Within DFT-r2SCAN, monoclinic Au₂S₃Sc₂Se [Cm, no. 8] is found to have an average electron effective mass of 1.00 m₀.
Within DFT (LDA), cubic BGa₃N₄ [P4̄3m, no. 215] is found to have a cell volume per atom of 9.6 Å^3/atom.
monoclinic Br₄KRbTl₂ [P2/m, no. 10] was studied in DFT-HSE06, where its theoretical VBM–CBM gap equals 4.15 eV.
Within r2SCAN+D3(BJ), orthorhombic LiNOZr [Pmmn, no. 59] is found to have a maximum phonon frequency at Γ (simulation cell) of 612.8 cm⁻¹.
orthorhombic TaZr₂ [Cmmm, no. 65] was studied in HISS+SOC, where its electronic density of states near the Fermi level (within about 0.2 eV) equals 1.463 states/eV per atom.
trigonal Al₃BiInP₃ [P3m1, no. 156] (under an applied pressure of 4.5 GPa) was studied in HSEsol, where its cell volume per atom equals 22.6 Å^3/atom.
Within M06, Li3PSe4 [Pmn21] (at 6 GPa) is found to have a theoretical VBM–CBM gap of 3.85 eV.
Within optB86b-vdW, cubic Cl₆FrRbTi [F4̄3m, no. 216] is found to have a theoretical lowest direct bandgap of 2.199 eV.